{"formula": "Si(100)-(2×1), with one OH and one H on each dimer, and every OH on the same side of the row", "case": "reaction O-H* + O-SiH2Cl* → (O)2SiH2* + HCl (later ligand exchange; following O-H* + SiH2Cl2 → O-SiH2Cl* + HCl; the grafted Si is bonded to one O of the surface), 1.18 nm² cell", "xc": "ωB97M-V//r2SCAN+rVV10 with a CCSD(T) cluster correction", "remark": "r2SCAN+rVV10 missed its lab check on barriers", "activation energy E_a [eV]": 1.16, "E_b,rev referenced to the adsorbed products [eV]": 0.96}
{"formula": "amorphous Si3N4 with 4.3 NH2 and 4.3 NH per nm²", "case": "reaction NH2* + toluidine → C7H8N* + NH3 (toluidine = p-toluidine), 1.16 nm² cell", "xc": "rev-vdW-DF2//r2SCAN+rVV10", "remark": "r2SCAN+rVV10 missed its lab check on barriers; crowded by its periodic images; its edge-sharing tetrahedra may be unusually reactive; one patch of a glass that a learned potential made; the slab has a lower form", "E_a from the adsorbed state [eV]": 1.70, "TS energy relative to separated reactants [eV]": 0.87}